Calculated properties

| Compound | Case | Theory | Remark | Thermodynamic threshold energy at 0 K [eV] |
|---|---|---|---|---|
| the gas-phase ion-pair formation e⁻ + HfOBr → HfBr⁺ + O⁻ + e⁻ | - | r2SCAN-D4//ωB97X-D3(BJ) | not checked against measurements | 13.20 |
| gas-phase electron-impact dissociative ionization e + Ga(O2CH)2 → Ga(O2CH)⁺ + O2CH + 2e | - | ωB97M-V//ωB97X-D3(BJ) | not checked against measurements | 11.67 |
| gas-phase dissociative electron attachment e⁻ + AcOEt → CH3CHOC(O)CH3 + H⁻ | parent molecule: ethyl acetate | CCSD(T)//ωB97X-D3(BJ) | not checked against measurements | 3.43 |
| gas-phase dissociative ionization e⁻ + ZnMe2(NH3) → ZnMe2⁺ + NH3 + 2 e⁻ | - | PBE0-D3(BJ)//ωB97X-D3(BJ) | not checked against measurements | 9.07 |
| the gas-phase dissociative electron attachment e⁻ + RuBr(CO)2 → Ru(CO)2⁻ + Br | - | r2SCAN-D4//ωB97X-D3(BJ) | not checked against measurements | 2.09 |
| gas-phase dissociative electron attachment e⁻ + BMe2Et → BMe2⁻ + C2H5 | - | CCSD(T)//ωB97X-D3(BJ) | not checked against measurements | 4.10 |
| gas-phase dissociative electron attachment e⁻ + Ga(acac)2 → Ga(acac) + acac⁻ | acac: acetylacetonato | ωB97M-V//ωB97X-D3(BJ) | not checked against measurements | -0.92 |
| gas-phase dissociative electron attachment e⁻ + YCl3(OMe2) → YCl3⁻ + Me2O | - | B2GP-PLYP-D3(BJ)//ωB97X-D3(BJ) | not checked against measurements | 0.00 |
| dissociative electron ionisation of an isolated SiHBrI2 molecule giving neutral SiHBrI, I⁺ and 2 outgoing electrons | - | CCSD(T)//ωB97X-D3(BJ) | not checked against measurements | 13.22 |
| gas-phase ion-pair dissociation e⁻ + AlH2(OH) → AlH(OH)⁺ + H⁻ + e⁻ | - | ωB97M-V//ωB97X-D3(BJ) | not checked against measurements | 9.82 |
| gas-phase ion-pair dissociation e⁻ + C2F5I → CF2ICF2⁺ + F⁻ + e⁻ | parent molecule: pentafluoroiodoethane | PBE0-D3(BJ)//ωB97X-D3(BJ) | not checked against measurements | 10.28 |
| the gas-phase dissociative electron attachment e⁻ + B(GeH3)Cl2 → B(GeH3)Cl + Cl⁻ | - | B2GP-PLYP-D3(BJ)//ωB97X-D3(BJ) | not checked against measurements | 1.52 |